Calculated properties

Q: What does PET-OMat-S (machine-learned potential) give for Al2CuRh (P4/mmm)?
A: The lowest optical phonon at the zone centre (negative if imaginary) is 126.2 cm⁻¹.

Q: What does LDA give for AlInN2 (P3m1) (+1.5% biaxial strain in the (0001) plane, other dimensions held)?
A: The lowest optical phonon at the zone centre (negative if imaginary) is 149.0 cm⁻¹.

Task: estimate the PET-OMat-S (machine-learned potential) result for Hf2AgScO6 (I-42m).
Answer: lowest optical phonon at the zone centre (negative if imaginary) -231.1 cm⁻¹

Q: What does MACE-MPA-0 (machine-learned potential) give for SnGe2SiO8 (C2)?
A: The lowest optical phonon at the zone centre (negative if imaginary) is 66.21 cm⁻¹.

Q: What does PBE give for alpha-Ti (P63/mmc) (-2.4% biaxial strain in the (0001) plane, other dimensions held)?
A: The lowest optical phonon at the zone centre (negative if imaginary) is 127.0 cm⁻¹.

Task: estimate the spline MEAM (force field) result for R8 Si (+1% biaxial strain in the (0001) plane) (remark: doubtful: this method may have relaxed the cell to another structure than the given one).
Answer: lowest optical phonon at the zone centre (negative if imaginary) 190.2 cm⁻¹

Task: estimate the PET-OMat-S (machine-learned potential) result for TiHfN2 (P4/mmm) (+0.8% uniaxial strain along [110]).
Answer: lowest optical phonon at the zone centre (negative if imaginary) 193.2 cm⁻¹

Q: What does PET-OMat-S (machine-learned potential) give for Sn3MgO4 (Pm)?
A: The lowest optical phonon at the zone centre (negative if imaginary) is 38.89 cm⁻¹.

Q: What does PET-MAD-S 1.6+D3(BJ) (machine-learned potential) give for β-quartz GeO2?
A: The lowest optical phonon at the zone centre (negative if imaginary) is -121.8 cm⁻¹.

Task: estimate the PBEsol result for Al3As2Sb (Imm2).
Answer: lowest optical phonon at the zone centre (negative if imaginary) 70.88 cm⁻¹

Q: What does SevenNet-0+D3(BJ) (machine-learned potential) give for MgBaSe2O7 (Ama2)?
A: The lowest optical phonon at the zone centre (negative if imaginary) is -165.8 cm⁻¹.

Q: What does PBEsol give for ZnNa2Se2 (Ibam)?
A: The lowest optical phonon at the zone centre (negative if imaginary) is 74.84 cm⁻¹, the mean electronic relative permittivity is 5.183 and the long-wavelength refractive index (mean over directions) is 2.277.

Task: estimate the PET-OMat-S (machine-learned potential) result for PdPtSi2 (Pmn21).
Answer: lowest optical phonon at the zone centre (negative if imaginary) 45.05 cm⁻¹

Task: estimate the r2SCAN result for a two-dimensional crystal of AlCl3 (+2% biaxial strain in its plane).
Answer: lowest optical phonon at the zone centre (negative if imaginary) 107.4 cm⁻¹

Task: estimate the MACE-MPA-0 (machine-learned potential) result for Al3NiAg (R3m).
Answer: lowest optical phonon at the zone centre (negative if imaginary) 67.91 cm⁻¹

Q: What does PBE give for B8 BaO (+0.5% biaxial strain in the (0001) plane)?
A: The lowest optical phonon at the zone centre (negative if imaginary) is 73.15 cm⁻¹, the mean electronic relative permittivity is 4.483, the long-wavelength refractive index (mean over directions) is 2.117 and the birefringence (extraordinary less ordinary index) is 0.053.
When unstrained BaO (Fm-3m) is measured, the electronic permittivity is 4 (298 K) and the refractive index is 1.98 (at 589.3 nm, 293 K).